When Al3GaSb3As (R3m, no. 160) is calculated with DFT-PBEsol, the density ρ is 4.461 g/cm3, the mean distance to the closest neighbouring atom is 2.560 Å, the cell length a is 8.538 Å, the lattice parameter c is 10.45 Å, the mean interatomic distance between antimony and its 4 nearest neighbouring atoms is 2.649 Å and the mean interatomic distance between arsenic and its 4 nearest neighbouring atoms is 2.513 Å.